Calculated properties

red lead (Pb3O4), titanium-on-lead substitution (Ti(Pb)) (3-fold site), 1 in 12 by DFT-HSE06 → calculated largest energy gap near the Fermi level 2.467 eV, calculated occupied-unoccupied gap 2.467 eV; vs observed: Pb3O4 (P42/mbc): band gap 2.1 eV (n-type)
natisite-type TiNa2GeO5 by MGGAC → calculated largest energy gap near the Fermi level 4.162 eV, calculated occupied-unoccupied gap 4.162 eV
Ga3PtBa in No. 15, cadmium-on-gallium substitution (Cd(Ga)) (5-fold site), 1 in 18 by DFT-r2SCAN → ΔE_sub 0.6 eV
Pt4BaSi4 in No. 87, (100) facet, 8.4 Å film by r2SCAN+SOC (remark: doubtful: it includes the strain energy of another functional's geometry) → surface energy σ 1.3 J/m²
Pd2BaP4 in No. 139 by DFT-HSE06 → DOS near EF (about ±0.4 eV) 0.204 states/eV per atom
InYI6 in No. 5 by MS1 (remark: doubtful: it includes the strain energy of another functional's geometry) → heat of formation -1.1 eV/atom
Hf3Zr3VBi2 in P31m, neutral Zr vacancy, 27-atom cell, from the pure elements by DFT-r2SCAN → energy of formation 2.2 eV
Pm2O3 in P-3m1, neutral O vacancy (4-fold site), 30-atom cell, O-rich by mBEEF (remark: doubtful: it includes the strain energy of another functional's geometry) → energy of formation 6.9 eV
CdZnLi2Rb2Se4 in No. 21 by DFT-PBEsol → bulk modulus B 26 GPa
H2CoO2 in P-3m1 by rev-vdW-DF2 → heat of formation -0.9 eV/atom; vs observed: formation enthalpy -539.7 kJ/mol (298 K, pink form)
Mg2Cu3P in P63/mmc, As substituting for P, 1 in 6 by DFT-r2SCAN → lattice parameter along the a axis 4.988 Å, length of lattice vector c 7.779 Å, doped-site bond distance d_avg, averaged over the 6 nearest neighbours 2.503 Å, lattice volume change on a per-atom basis 0.996 %
α-Y2Si2O7 in P-1 by r2SCAN+rVV10 → calculated largest energy gap near the Fermi level 5.407 eV, calculated occupied-unoccupied gap 5.407 eV